We ran rev-vdW-DF2 on W₃Se₂Te₄ (P6̄m2) (+2% biaxial strain parallel to (0001), zero out-of-plane strain) and found that its E_strain is 10.06 meV per atom and its average in-plane stress (tensile positive) is 3.203 GPa.
We ran SevenNet-l3i5 (machine-learned potential) on CrPtPdNi (P2/m) (+1.6% biaxial strain parallel to (010), zero out-of-plane strain) and found that its E_strain is 9.760 meV per atom and its average in-plane stress (tensile positive) is 6.958 GPa.
We ran DFT-PBEsol on CdSe (P42/mnm) (+4.5% biaxial strain in the (100) plane, other dimensions held) (remark: doubtful: two programs disagree under PBEsol) and found that its E_strain is 36.75 meV per atom.
When sodium aurate (NaAuO₂) (Cmcm) (+3% [010] uniaxial strain) is calculated with PET-OMat-S (machine-learned potential), the E_strain is 3.542 meV per atom and the σ_uniaxial (tensile > 0) is 2.404 GPa.